Simulation summary

Within transition-state theory on PBEsol with r2SCAN+rVV10's prefactor, a Mo self-adatom on Mo(110) with 25 at.% Ni in the outermost layer (remark: not checked against measurements; the added element's arrangement is assumed) is found to have a rate per path of hopping in the easiest direction (25 °C) of 4.6e-06 s⁻¹, a rate per path of hopping in the easiest direction (100 °C) of 0.018 s⁻¹, a rate per path of hopping in the easiest direction (250 °C) of 210 s⁻¹ and a rate per path of hopping in the easiest direction (400 °C) of 39000 s⁻¹.
a single Cu adatom on a monolayer of Cu adopting the in-plane lattice of Ru(0001) was studied in transition-state theory on RPBE with r2SCAN+rVV10's prefactor (remark: not checked against measurements; the added element's arrangement is assumed; only a scale, as the barrier is under 3 kT), where its rate per path of hopping in the easiest direction (100 °C) equals 1.8e+11 s⁻¹, its rate per path of hopping in the easiest direction (250 °C) equals 3.8e+11 s⁻¹ and its rate per path of hopping in the easiest direction (400 °C) equals 5.6e+11 s⁻¹.
Within transition-state theory on PBEsol with r2SCAN+rVV10's prefactor, an isolated Ru adatom on W(110) with 0.25 ML of Ru substituted into the surface layer (remark: not checked against measurements; the added element's arrangement is assumed) is found to have a rate per path of hopping in the easiest direction (25 °C) of 4.1e-05 s⁻¹, a rate per path of hopping in the easiest direction (100 °C) of 0.087 s⁻¹, a rate per path of hopping in the easiest direction (250 °C) of 550 s⁻¹ and a rate per path of hopping in the easiest direction (400 °C) of 70000 s⁻¹.
Au/Cu(111) (single adatom) was studied in transition-state theory on RPBE with r2SCAN+rVV10's prefactor (remark: the same calculation in r2SCAN+rVV10 missed its lab check on barriers; only a scale, as the barrier is under 3 kT), where its rate per path of hopping in the easiest direction (25 °C) equals 1.1e+11 s⁻¹, its rate per path of hopping in the easiest direction (100 °C) equals 1.7e+11 s⁻¹, its rate per path of hopping in the easiest direction (250 °C) equals 3e+11 s⁻¹ and its rate per path of hopping in the easiest direction (400 °C) equals 4.1e+11 s⁻¹.